We ran PET-OMat-S (machine-learned potential) on Sc substituting for Ca in Ba₂CaAl₂P₄ in #2 (1 in 4) and found that its substitution energy is -0.17 eV. We ran rVV10 on Bi substituting for Te (site 1 of 4) in PtSTe in #6 (1 in 8) and found that its substitution energy is 0.06 eV. We ran PET-OMAD-S (machine-learned potential) on Bi substituting for Sb (site 2 of 4) in In3Ga2PSb4 in R3m (1 in 16) and found that its substitution energy is 0.32 eV. When Ge substituting for In (next to 4 As) in In₂Ga₅P₂As₅ in #1 (1 in 4) is calculated with r2SCAN+D3(BJ)-ATM (remark: doubtful), the substitution energy is 1.43 eV. When Au substituting for Ir (next to 6 Ir, 2 Ru and 5 Si) in RuIr₃Si₂ in #26 (1 in 12) is calculated with r2SCAN+rVV10 (remark: doubtful: it includes the strain energy of another functional's geometry), the substitution energy is 1.37 eV. When La substituting for Ba in BaO in P42/mnm (1 in 16) is calculated with DFT (PBEsol) (remark: doubtful), the substitution energy is -1.11 eV. When Fe substituting for Cu in Au₃Cu₂ in #139 (1 in 10) is calculated with MACE-MPA-0 (machine-learned potential), the substitution energy is 0.67 eV. We ran optB86b-vdW on Zn substituting for Al (site 1 of 2) in Ga₄Al₂N₃P₃ in #3 (1 in 8) (remark: doubtful: it includes the strain energy of another functional's geometry) and found that its substitution energy is 1.71 eV.